Formula, System, Functional, Highest local vibrational mode (LVM) frequency with only this atom allowed to move [cm⁻¹], Einstein-oscillator wavenumber ν̃_E for one atom vibrating along its second-stiffest axis in an otherwise rigid lattice [cm⁻¹], Lowest vibrational wavenumber from the single-atom partial Hessian (all other atoms frozen) [cm⁻¹]
alpha-quartz SiO₂, "P_O defect, charge -1, C1 symmetry, atom: the defect's P, with 2 Si as neighbours", r²SCAN, 499, 404, 163
zircon-type HfSiO₄, "(F_O–V_Hf) defect complex, charge -3, Cs symmetry, atom: the defect's F, with 1 Si and 1 Hf as neighbours", r²SCAN, 667, 292, 225